gaseous B(SiH3)2, name: bis(silyl)boron / ωB97X-D3(BJ) / zero-point vibrational energy (ZPVE) 1.404 eV
a-InGaZnO₄ (cooling rate 270 K/ps), O atom (bonded to 2 In, 1 Ga and 1 Zn; to 1 In, 1 Ga and 1 Zn without the defect; 3.81 Å from the defect) at an O vacancy (charge 0; the missing O was bonded to 1 In, 1 Ga and 2 Zn; nearest metals In at 1.6 Å, Zn at 1.8 Å, Ga at 2.3 Å, Zn at 2.8 Å and Ga at 3.4 Å) / r2SCAN (remark: such values missed their lab check; a learned potential made the glass) / ¹⁷O quadrupolar coupling constant C_Q -3.20 MHz / asymmetry parameter η of the electric field gradient tensor 0.49
dissociative electron ionisation of an isolated GeCl₂Br molecule giving neutral GeClBr, Cl⁺ and 2 outgoing electrons / CCSD(T)//ωB97X-D3(BJ) (remark: not checked against measurements) / Eth (thermochemical, 0 K) 14.83 eV
Cu (#225), kink in a step parallel to the [1-10] direction on the (110) facet, Cu atom with coordination number 10 (cutoff 3.03 Å) on the unreconstructed (15 17 -3) vicinal surface, kink spacing 7.6 Å, terrace width 9.5 Å / PBEsol / outward relaxation perpendicular to the vicinal surface relative to the bulk-terminated position 0.02 Å / mean bond-length relaxation (d − d_bulk)/d_bulk -0.4 % / occupied d-band center relative to the Fermi level -2.69 eV
SiClF₃* → SiF₃* + Cl* on the Mo/Si-terminated (110) surface of tetragonal MoSi₂ / rev-vdW-DF2 / stretched Si-Cl bond length in the TS geometry (bond breaking) 2.15 Å / abs(ν_imag) at the TS, rigid slab 107 1/cm / net Bader charge on the adsorbate in the activated complex -0.29 e / ΔZPE‡ (forward) -0.03 eV
amorphous InGaZnO_x (In/Ga/Zn molar ratio 3/1/2), O atom (bonded to 2 In and 1 Ga at 1.85 to 2.06 Å), pristine, quenched model 5 / HSE06 on r2SCAN geometries (remark: such values missed their lab check; a learned potential made the glass) / ¹⁷O quadrupolar coupling constant C_Q 6.19 MHz
amorphous Al₂O₃ with 7.2 OH/nm², inhibitor layer of hexamethyldisilazane (bound by SiMe3(NHSiMe3) + H* → SiC3H9* + SiC3H11N), 1.11 nm² surface unit cell / r2SCAN+rVV10 (remark: this method missed its lab check on layers' densities and losses; one patch of a glass that a learned potential made; the slab has a lower form; this layer may not form) / differential reaction energy per molecule between coverages of 0 and 0.9 nm⁻² -0.91 eV / differential reaction energy per molecule between coverages of 0.9 and 1.8 nm⁻² -0.96 eV / differential reaction energy per molecule between coverages of 1.8 and 2.7 nm⁻² -0.78 eV / differential reaction energy per molecule between coverages of 2.7 and 3.6 nm⁻² -0.14 eV
Rh thermal ALD on Rh(111) with Rh(acac)(COD) as the precursor and NH₃ as the co-reactant, doses: 10 Pa for 2 s then 100 Pa for 10 s, with 5 s purges, acac: acetylacetonate, cod: 1,5-cyclooctadiene / a mean-field microkinetic model on optB88-vdW//rev-vdW-DF2 (worse than guessing on published processes) (remark: this model missed its lab check; the model has no sink for the precursor's carbon, so any that stays limits growth; near this end, deposition starts late, within 200 more cycles; near this end, the cycles swing, perhaps falsely, and their mean is taken) / minimum ALD-window substrate temperature (50–400 °C scanned) 400 °C
gas-phase formation of GeH₃CH₂CH₃ and ZnH(C₂H₅) from GeH₄ and Zn(C₂H₅)₂ via ligand exchange / transition-state theory with Eckart tunneling on r2SCAN-D4//ωB97X-D3(BJ) (remark: not checked against measurements) / log₁₀[k∞(100 °C)/(cm³ molec⁻¹ s⁻¹)] -33.4 / log₁₀[k∞(200 °C)/(cm³ molec⁻¹ s⁻¹)] -29.3 / log₁₀[k∞(300 °C)/(cm³ molec⁻¹ s⁻¹)] -26.5 / log₁₀[k∞(400 °C)/(cm³ molec⁻¹ s⁻¹)] -24.6
Ir(CH₂CHCH₂)₂(CH₂CHCH)* → Ir(CH₂CHCH₂)₂* + CH₂CHCH* on Ir(211) / r2SCAN+rVV10//rev-vdW-DF2 (remark: the same calculation in rev-vdW-DF2 missed its lab check) / energy barrier for the surface reaction from the adsorbed initial state 0.20 eV
third intermediate in the aqueous cleavage of the Si-N bond of Si(NH2)3-N(SiH3)2 (a cluster model of silicon nitride) by F⁻ with NH4⁺, 3 further explicit waters, etchant at 1 mol/L, its parts already together, associative path; at this point: adduct / ωB97M-V/SMD//B3LYP-D4 / Si-N WBO (bond to leaving group) 0.58 / intrinsic atomic orbital (IAO) charge on the Si center 1.75 e / IAO charge on the leaving N -1.31 e
Os (#194), solute W atoms / optB86b-vdW on r2SCAN geometries (remark: the same calculation in r2SCAN missed its lab check on differences between solutes) / activation energy for vacancy-mediated diffusion at equilibrium, referenced to the most stable site 6.41 eV
TaCl₅ on α-cristobalite SiO₂(101) with 4.9 Si-CH₃/nm², adsorbed as the whole molecule, 0.61 per square nanometre / r2SCAN+rVV10 (remark: not checked against measurements) / ΔE_ads (negative means binding) -0.36 eV
Si, Zn interstitial defect (Znᵢ), most stable configuration of each charge state / HSE06 / (+2/+1) CTL above the VBM 0.31 eV / pressure coefficient of the energy separation from the VBM up to the (+2/+1) level -1 meV/GPa / shift per unit pressure of the (+2/+1) trap depth measured from the conduction band edge, EC − ET -17 meV/GPa
a-GaZnO (Ga:Zn = 5:1), Ga atom (neighbours O at 1.82, 1.90, 1.91 and 1.92 Å; nearest metal Ga at 3.04 Å; 1.59 Å from the defect) at an O vacancy (charge +1; the missing O was bonded to 3 Ga; nearest metals Ga at 1.6 Å, Ga at 2.0 Å, Ga at 2.1 Å, Zn at 3.1 Å and Ga at 3.1 Å) / LAK on r2SCAN geometries (remark: a learned potential made the glass; this form is never the stable one in HSE06) / s-orbital spin population in the atom's PAW sphere 0.005 electrons / p-electron spin moment of the atom within its PAW sphere 0.006 electrons / local d spin magnetization in the PAW sphere 0.007 electrons
ring-opening step cyclo[C(C)CHCHCHCH]* -> CHCHCHCHCC* on the Mo(110) surface / optB88-vdW//rev-vdW-DF2 (remark: not checked against measurements) / reaction energy with each species adsorbed separately -0.52 eV
AlH(CH₃)₂F(ads) → Al(CH₃)₂F(ads) + H(ads) on IrAl(110) with mixed Al/Ir termination / harmonic transition-state theory on r2SCAN+rVV10//rev-vdW-DF2 (remark: the same calculation in rev-vdW-DF2 missed its lab check on barriers; a bond is so stretched that an adsorbate may be little more than its pieces) / log₁₀ of the forward rate constant kf (s⁻¹) at 200 °C 12.1 / log₁₀ of the forward rate constant kf (s⁻¹) at 300 °C 12.3 / log₁₀ of the forward rate constant kf (s⁻¹) at 400 °C 12.5
C dangling bond with three Si back bonds near the interface of SiO₂ on 4H-SiC{0001} polar faces, 0.8 Å into the 4H-SiC from interface 2, the C face, (000-1), of 4H-SiC against SiO2, total charge +1, reaction: C-H + H on an anion → bare C + H2 / HSE06 (remark: one path at one site in one model; this method missed its lab check) / forward activation energy 3.89 eV / reverse energy barrier 0.43 eV / ΔE_rxn 3.46 eV
La-substituted wurtzite Al₀.₆₇Sc₀.₃₃N (16.7% cation-site substitution), -1% biaxially strained (0001) film, disorder represented by a single Al₂₄Sc₁₆La₈N₄₈ SQS, concerted polarization flip through the flat-layered hexagonal structure / LDA (remark: not checked against measurements) / ferroelectric switching barrier 257.7 meV per formula unit / ΔE(reversed − initial), same dopant site occupancy 1.3 meV per formula unit / ferroelectric polarization Ps along c, half of the total reversal 2P_s 100.9 μC cm⁻²
SiI₂CH₃* → CH₃* + SiI₂* on Si-terminated tetragonal WSi₂(112) / rev-vdW-DF2 (remark: this method missed its lab check; only an estimate, as no saddle converged) / energy barrier for the surface reaction from the adsorbed initial state 0.95 eV
Si-H bond breaking by aqueous OH⁻ etchant on silicon (SiH(SiH₃)₂-H cluster model), microsolvated by 3 extra waters, 1 mol/L etchant, associative route, not the most favorable path found / LC-ωPBE-D3(BJ)/SMD//B3LYP-D4 (remark: this method missed its lab check) / activation free energy at 25 °C (largest rise from the reactants or any earlier minimum) 71.6 kJ mol⁻¹
amorphous TiO₂ with 4.1 OH/nm², reaction O-[C6H11]* + MoCl5 → O-MoCl4* + [C6H11]Cl at a full inhibitor layer of 3-hexyne (bound by hexyne + H* → C6H11*; 2.7 per nm²), 1.46 nm² slab cell, gas phase at 10 Pa / transition-state theory on rev-vdW-DF2//r2SCAN+rVV10 (remark: not checked against measurements; an unconfirmed saddle; one patch of a glass that a learned potential made; with estimated vibrations) / log k (base 10, k in s⁻¹) for the surface reaction from the adsorbed state at 400 °C 3.9
Ge-Ge bond cleavage by HF in the germanium cluster model GeH₂(GeH₃)-GeH₃ in water, 1 M etchant, +3 explicit H2O, direct reaction, no adduct formed / ωB97M-V/SMD//B3LYP-D4 (remark: this method missed its lab check; ωB97M-V's barriers for Ge and SiGe are far above those from measured etch rates) / activation free energy at 25 °C (largest rise from the reactants or any earlier minimum) 159.7 kJ mol⁻¹ / log10 of the pseudo-first-order Eyring rate constant per bond in s⁻¹ at 25 °C and 1 mol/L etchant -15.2 / dilute-limit log k at 25 °C (k = second-order Eyring rate constant per bond in M⁻¹ s⁻¹) -15.2
a-InZnO (In:Zn = 1:2), Zn atom (bonded to 4 O; 3.58 Å from the defect) at interstitial H (charge -1; as a hydroxyl; nearest metals Zn at 2.5 Å, Zn at 2.5 Å, Zn at 2.6 Å, Zn at 2.6 Å and In at 2.7 Å) / r2SCAN (remark: such values missed their lab check; a learned potential made the glass; it may ionize in a larger cell; metals trap two of the electrons, and in HSE06 such forms are almost never as stable as charge +1) / nuclear quadrupole coupling constant C_Q of ⁶⁷Zn 20.5 MHz / asymmetry parameter η of the electric field gradient tensor 0.64